| Formula | Space group | System | Functional | Remark | Result |
|---|---|---|---|---|---|
| CsAlS₂ | C2/c, #15 | +2.4% [010] uniaxial strain | GGA-PBEsol | - | calculated band gap 3.41 eV |
| Sb₂O₂Se | I4/mmm, #139 | - | r²SCAN | - | calculated smallest direct gap 1.240 eV |
| CaCAs2 | R-3m | - | GGA-PBEsol | doubtful | mean electron mass 0.93 m_e |
| Au₃Pd₂ | I4/mmm, #139 | - | PET-OMAD-S (machine-learned potential) | - | volume 15.9 Å³/atom |
| La₂ZnGe | Fm-3m, #225 | - | SevenNet-l3i5 (machine-learned potential) | - | longitudinal speed of sound in a polycrystal 3.549 km/s; transverse speed of sound in a polycrystal 1.685 km/s; elastic Debye temperature 189.7 K |
| Ag2CdGeS3Se | Cm | - | BEEF-vdW | - | energy of formation -0.36 eV/atom |
| GaNbO₄ | I-4, #82 | - | GGA-PBEsol | without LO-TO splitting | top optical phonon 1014 cm-1 |
| ordered Mg₀.₂₅Cd₀.₅Zn₀.₂₅S | Pm, #6 | - | r²SCAN | - | static permittivity 8.1 |
| BaAuIn₃ | I4mm, #107 | (110) in-plane biaxial strain of +1% | HSE06 | without LO-TO splitting | top optical phonon 141 cm-1 |
| TaMo₂Ga | P4/mmm, #123 | - | WC | - | volume 15.8 Å³/atom |
| Ge3S2Se2Te2 | P3m1 | - | LDA | - | density of states within about 0.2 eV of the Fermi level 0.448 states/eV per atom |
| Cd₄Al₂AsPN₈ | Pm, #6 | - | HSE06 | - | calculated band gap 2.19 eV |
| Hf₂ZrS₂Se₄ | C2/m, #12 | -3% biaxial strain in (001), no Poisson relaxation | HSE06+D3(BJ) | without LO-TO splitting | top optical phonon 336 cm-1 |
| Pt₂Si | I4/mmm, #139 | (100) in-plane biaxial strain of +2.4% | PET-OMAD-S (machine-learned potential) | - | lowest optical phonon at the zone centre (negative if imaginary) 145.8 cm⁻¹ |
| BaCdMgTe3 | Cmcm | - | r²SCAN | - | energy of formation -1.15 eV/atom |
| B₃N₂As | I-4m2, #119 | - | GGA-PBEsol | - | volume 8.1 Å³/atom |
| ordered Mg₀.₅Zn₁.₅Pd | P6/mmm, #191 | - | r²SCAN | without LO-TO splitting | top optical phonon 285 cm-1 |
| Au₂AgSn | P4/mmm, #123 | - | HSE06 | - | density of states within about 0.2 eV of the Fermi level 0.233 states/eV per atom; mean Fermi velocity 12.05 10⁵ m/s |
| YFe₂Si₂ | I4/mmm, #139 | - | PET-OMAD-S (machine-learned potential) | - | volume 14.5 Å³/atom |
| ordered InSe₂.₅S₀.₅ | P1, #1 | +2% strain along [001], no Poisson relaxation | r2SCAN+D3(BJ) | - | mean distance to the nearest neighbour 2.433 Å; shortest distance from In to its first shell of neighbours 2.485 Å; longest distance from In to its first shell of neighbours 2.662 Å |
| ordered Mg₀.₅Hg₀.₅Se | P-4m2, #115 | +3.6% biaxial strain in (001), no Poisson relaxation | HSE06 | - | lowest optical phonon at the zone centre (negative if imaginary) 47.42 cm⁻¹ |
| WTiC₂ | P31m, #157 | - | GGA-PBEsol | - | lowest optical phonon at the zone centre (negative if imaginary) 100.6 cm⁻¹ |
| ordered In₀.₂₅Al₀.₇₅S | P6₃mc, #186 | - | LDA | - | hole mass (harmonic mean over directions) 0.638 m_e |
| ordered Sr₁.₇₅Ca₀.₂₅P | R3m, #160 | - | HSE06 | - | lowest optical phonon at the zone centre (negative if imaginary) 66.26 cm⁻¹ |
| Ga3AlAs2Sb2 | Pmm2 | +1.6% biaxial strain in the (100) plane, other dimensions held | HSE06 | without LO-TO splitting | top optical phonon 349 cm-1 |
| Cd₆Te₃S₂Se | Cm, #8 | - | LDA | doubtful: it includes the strain energy of another functional's geometry | energy of mixing from Cd6S5Se and Cd6Te5Se in the P31m structure 16.14 meV/atom |
| Lu₂Pd₂Ge | Immm, #71 | - | SCAN | - | density of states within about 0.2 eV of the Fermi level 0.546 states/eV per atom |
| V₂Pt₃Zn | P4/mmm, #123 | +0.75% [001] uniaxial strain | GGA-PBEsol | - | volume 13.9 Å³/atom |
| ordered Mo₀.₇₅W₀.₂₅O₃ | Cm, #8 | at a pressure of 2 GPa | r²SCAN | - | volume 13.9 Å³/atom |
| Hf₃CN₂ | Immm, #71 | same cell size and shape as Hf₃BN₂ | GGA-PBEsol | - | density of states within about 0.2 eV of the Fermi level 0.265 states/eV per atom |
| MnGa | P2₁3, #198 | at a pressure of 5 GPa | MACE-MPA-0 (machine-learned potential) | without LO-TO splitting | top optical phonon 250 cm-1 |
| RuGe2 | I4/mcm | - | r2SCAN+D3(BJ) | - | volume 15.3 Å³/atom |